compound & symmetry & method & result \\
\hline
KMnSn2Cl8 & P-1 & r2SCAN+U+rVV10 & NN Mn–Cl separation 2.29 angstrom; NN Sn–Cl separation 2.57 angstrom; NN K–Cl separation 3.19 angstrom \\
LaCu4In & F-43m & DFT-r2SCAN & compression modulus 100 GPa \\
C2H4Cl2 & Pnma & r2SCAN + SOC & spin splitting of the valence band 0.00 meV; spin-splitting coefficient α_VB 0.00 eV Å; magnitude of the conduction-band spin splitting 0.00 meV; coefficient α of the linear-in-k spin splitting in the conduction band 0.00 eV Å \\
Ca2MnVO6 & P-1 & DFT-HSE06 & theoretical band gap 1.21 eV \\